Computed values

Compound, Case, Method, Remark, Result
F–Si(100)(2×1) with one Si–F bond per dimer atom, "surface Si atom (bonded to F and 3 Si, and to O of the adsorbate; 1.4 Å below the adsorbate-free surface's top heavy atom) beside reacted RuO4 (split into O2Ru (on Si) and 2 × O (on Si)), surface coverage 0.85 nm⁻²", PBEsol ΔSCF on r²SCAN+rVV10 geometries, "its lab check passed, but had no case like this; other products may be lower", "Si 2p3/2 core-level binding energy (CLBE, from the surface's pre-adsorption vacuum level, aligned to one measured peak) 106.88 eV; XPS chemical shift of Si 2p3/2 from the substrate component 1.25 eV"
bare β-Si3N4(10-10), "surface Si atom (bonded to 3 N, and to Cl of the adsorbate; 0.4 Å above the adsorbate-free surface's top heavy atom; one of 2 alike) beside intact adsorbed HfCl4, coverage 0.76 per nm²", r²SCAN ΔSCF on r²SCAN+rVV10 geometries, "its lab check passed, but had no case like this; partly dissociated, with a bond stretched by over 18%; at best metastable, as a reacted form is lower", "Si 2p3/2 core-level binding energy (CLBE, from the surface's pre-adsorption vacuum level, aligned to one measured peak) 108.45 eV; XPS chemical shift of Si 2p3/2 from the substrate component 1.06 eV; initial-state contribution to the substrate-referenced silicon 2p3/2 binding-energy shift 1.07 eV; final-state contribution to the Si 2p3/2 core-level shift relative to the substrate peak -0.01 eV"
α-cristobalite SiO₂(101) surface with 4.9 F atoms per nm², "surface Si atom (bonded to 3 O, and to C of the adsorbate; 1.4 Å below the adsorbate-free surface's top heavy atom) beside reacted CF2 (turned into CF3 (with F from the slab, on Si)), surface coverage 0.61 nm⁻²", r²SCAN ΔSCF on r²SCAN+rVV10 geometries, "its lab check passed, but had no case like this; other products may be lower", "Si 2p3/2 core-level binding energy (CLBE, from the surface's pre-adsorption vacuum level, aligned to one measured peak) 109.39 eV; XPS chemical shift of Si 2p3/2 from the substrate component -0.39 eV; initial-state contribution to the substrate-referenced silicon 2p3/2 binding-energy shift -0.27 eV; final-state contribution to the Si 2p3/2 core-level shift relative to the substrate peak -0.12 eV"
Si₀.₅Ge₀.₅(100)-(2×1):Cl with one Cl per dimer atom, "surface Si atom (bonded to 2 Si and Ge, and to O of the adsorbate; 3.4 Å below the adsorbate-free surface's top heavy atom) beside reacted O2 (split into 2 × O (on Si)), surface coverage 0.82 nm⁻²", r²SCAN ΔSCF on r²SCAN+rVV10 geometries, one random arrangement of the alloy; other products may be lower, "Si 2p3/2 core-level binding energy (CLBE, from the surface's pre-adsorption vacuum level, aligned to one measured peak) 106.01 eV; XPS chemical shift of Si 2p3/2 from the substrate component 0.70 eV; initial-state contribution to the substrate-referenced silicon 2p3/2 binding-energy shift 0.32 eV; final-state contribution to the Si 2p3/2 core-level shift relative to the substrate peak 0.38 eV"
fluorine-terminated m-HfO₂(001) with a bridging F density of 7.6 nm⁻², "Si atom (bonded to 3 H and Si; 2.1 Å above the adsorbate-free surface's top heavy atom) of intact adsorbed Si2H6, surface coverage 0.95 nm⁻²", PBEsol ΔSCF on r²SCAN+rVV10 geometries, "its lab check passed, but had no case like this; one of several forms of this termination; the surface is metastable, as it has a lower form", "Si 2p3/2 core-level binding energy (CLBE, from the surface's pre-adsorption vacuum level, aligned to one measured peak) 106.24 eV"